First-principles data

crystal	symmetry	case	method	remark	result
Ba3SrC6	P-1	-	r2SCAN+rVV10	-	density ρ 4.87 g cm⁻³; ΔE vs. competing phases 9 meV atom⁻¹; cohesion energy 5.64 eV/atom
monoclinic (SF6)(F2)	C2/m, no. 12	-	r2SCAN+rVV10	-	density ρ 2.66 g cm⁻³; ΔE vs. competing phases 9 meV atom⁻¹; cohesion energy 2.67 eV/atom
CaHf2N2	R-3m	-	r²SCAN	-	volume 15.3 A^3/atom
tetragonal HfPt2 intermetallic	I4/mmm, no. 139	-	r²SCAN	-	E_f -1.11 eV/atom
V16Si16As15Te	P4mm	(001) surface, slab: large	RPBE	-	DFT (RPBE) adsorption energy for H* -0.12 eV; OH adsorption energy (RPBE) 0.24 eV; RPBE adsorption energy of H relative to that of OH -0.36 eV
monoclinic Sc4RhSn4 intermetallic	C2/m, no. 12	(20-1) face	r²SCAN	-	vacuum work function 3.49 eV
tetragonal Sr3B2N4	I4/mmm, no. 139	-	r²SCAN	-	theoretical smallest direct band-gap energy Eg,dir 2.41 eV
rhombohedral Co16Si15As	R3, no. 146	-	r²SCAN	-	modulus of rigidity 88 GPa; elastic modulus 232 GPa
trigonal SrAl2C2 (strontium aluminum carbide)	P-3m1, no. 164	-	r2SCANh	-	total magnetic moment per atom 0.00 μ_B/atom
rhombohedral K6Li4Ba5Mg5H30	R3m, no. 160	-	r²SCAN	-	density ρ 2.63 g cm⁻³; ΔE vs. competing phases 24 meV atom⁻¹; cohesion energy 2.46 eV/atom
tetragonal Pb2TiO4 (lead titanium oxide)	P4_2/mbc, no. 135	-	r²SCAN	-	Wulff-shape surface energy Σγ_hkl A_hkl/ΣA_hkl 0.44 J/m²; fraction of the Wulff shape covered by the predominant {hkl} family 34 %; Wulff shape flatness 1; Wulff shape elongation 1.51; sphericity (Wulff construction) 0.92; formation energy at a particle size of 5 nm -2.095 eV/atom
spinel CaY2S4	-	(100) face	r²SCAN	-	γ_surf 0.55 J/m²
orthorhombic LaAlN2 (lanthanum aluminum nitride)	Pnma, no. 62	(112) face	r²SCAN	-	non-dissociative CH4 adsorption energy with the r2SCAN functional -0.23 eV
Zn2SiS4	I-4	-	HSE06	-	theoretical smallest direct band-gap energy Eg,dir 4.01 eV
monoclinic Li2Sr3CaY2Mg10N12	C2/m, no. 12	-	r²SCAN	-	total magnetic moment per atom 0.00 μ_B/atom
orthorhombic Mg4Mo6O15 (magnesium molybdenum oxide)	Fmm2, no. 42	-	r²SCAN	-	theoretical energy gap 1.96 eV
monoclinic Rb2HfTe3 (rubidium hafnium telluride)	C2/m, no. 12	-	r2SCAN+rVV10	with spin-orbit coupling	ΔE vs. competing phases 32 meV atom⁻¹
tetragonal NaPrO2 (sodium praseodymium oxide)	I4_1/amd, no. 141	-	r2SCAN+rVV10	-	m*_DOS,e 0.42 m0; hole density-of-states effective mass 9.94 m0; minimum CB to CB+1 separation ΔE_min around the CBM 0.32 eV; effective electron mass mn* in the direction of lowest mass 0.33 m0; maximum directional electron effective mass 0.47 m0; splitting between the spin-up and spin-down conduction band minima 0.00 eV
cubic CmN	Fm-3m, no. 225	dilute-limit O incorporation	r²SCAN	-	ΔH_sol(O on N site) -6.22 eV; ΔH_sol(O on N site) at saturation 0.03 eV; change in supercell volume on replacing one nitrogen atom with oxygen 0.4 Å³
AgGa5S8	P-42m	-	r2SCAN+rVV10	-	density ρ 3.96 g cm⁻³; ΔE vs. competing phases 6 meV atom⁻¹; cohesion energy 3.82 eV/atom
tetragonal Mn6In2C3 (manganese indium carbide)	P4_2/m, no. 84	-	r²SCAN	-	total magnetic moment per atom 1.43 μ_B/atom
MgHfPd2Zn	C2/m	-	r²SCAN	-	total magnetic moment per atom 0.00 μ_B/atom
orthorhombic Y2O2(CO3) (yttrium oxycarbonate)	Cmcm, no. 63	-	r²SCAN	-	density ρ 4.62 g cm⁻³; ΔE vs. competing phases 32 meV atom⁻¹; cohesion energy 6.82 eV/atom
KTaN2	R-3m	-	r2SCAN+rVV10	-	volume 13.5 A^3/atom